Simulation summary

r²SCAN run on CaFeOTe (space group P21/m) finished: atomic volume = 20 A^3/atom
GGA-PBEsol run on NbMo (space group Amm2) finished: K0 = 231 GPa
GGA-PBEsol run on ilmenite-type TiNiO3 (remark: not the ground state) finished: lowest optical-branch frequency at the BZ center (negative for an imaginary mode) = 194.9 cm⁻¹
PET-OMAD-S (machine-learned potential) run on NbCuZn2 (space group P4/mmm) (remark: without LO-TO splitting) finished: ω_max(Γ) = 231 cm⁻¹
DFT-LDA run on Cs2Li4Br5Cl (space group I-42m), 1.5 GPa finished: theoretical Eg = 4.7 eV
r²SCAN run on Ti2Cr (space group Cmcm), uniaxial strain ∥ [010]: -1.2% finished: lowest optical-branch frequency at the BZ center (negative for an imaginary mode) = 113.0 cm⁻¹
BEEF-vdW run on BAl3P3As (space group Pmm2) finished: atomic volume = 19 A^3/atom
PBEsol+DMFT run on HfTiNi2Ge4 (space group P4mm), at 10 GPa finished: largest long-lived d-shell local moment in the paramagnetic state = 0.137 μB, max. instantaneous d moment = 1.626 μB, effective mass enhancement = 1.212
HSE run on Sr2IrCd (space group Cm) finished: atomic volume = 36 A^3/atom
HSE06+D3(BJ) run on RaAl2Br6 (space group R3) finished: lowest optical-branch frequency at the BZ center (negative for an imaginary mode) = 20.85 cm⁻¹
r²SCAN+D3(BJ) run on PtSeTe (space group P-3m1), -0.75% uniaxial strain along [1-100] finished: average transverse strain = 0.327 %
B1WC run on AgScTe2 (space group P-4m2) finished: theoretical Eg = 2.2 eV
r²SCAN run on CuAg3 (space group Pm-3m) finished: atomic volume = 16 A^3/atom
r²SCAN run on CrMo (space group Fd-3m) finished: lowest optical-branch frequency at the BZ center (negative for an imaginary mode) = 190.3 cm⁻¹
GGA-PBEsol run on OsRuP4 (space group P2/m), in the unit cell of OsRuAs4 (remark: doubtful) finished: ε∞ (isotropic average) = 21.17, directionally averaged long-wavelength refractive index = 4.601
SevenNet-0 (machine-learned potential) run on ZnS (space group P6_3mc), +3% biaxial strain parallel to (0001), zero out-of-plane strain finished: strain-induced change in total energy = 18.23 meV atom⁻¹, mean biaxial stress (tension positive) = 4.505 GPa
r²SCAN run on stannite Cu2HgSnTe4 finished: ΔHf = -0.2 eV atom⁻¹
DFT-LDA run on AuBiIn (space group F-43m) (remark: without LO-TO splitting) finished: ω_max(Γ) = 112 cm⁻¹
r²SCAN run on WRhPt (space group Imm2) finished: electrical resistivity at 300 K = 12 μΩ·cm
r²SCAN+rVV10+SOC run on Ta3Tl (space group P4/mmm) finished: mean density of states in a window of roughly ±0.2 eV centred on EF = 0.502 states/eV per atom, average vF = 3.777 10⁵ m/s
RPA@r²SCAN run on TaAlSn (space group Imma) (remark: doubtful: the cell and its end members may not have kept one structure) finished: ΔE_mix vs. I4/mcm TaSn2 and I4/mcm TaAl2 = 44.70 meV atom⁻¹
BEEF-vdW run on Sc4IrZn3 (space group P4/mmm) finished: mean density of states in a window of roughly ±0.2 eV centred on EF = 0.715 states/eV per atom
HSE run on MgNi3S4 (space group P-43m), +1.5% shear strain between [001] and [110] finished: theoretical Eg = 0.0 eV
GGA-PBEsol run on Ag2AuIn (space group P4/mmm) finished: atomic volume = 18 A^3/atom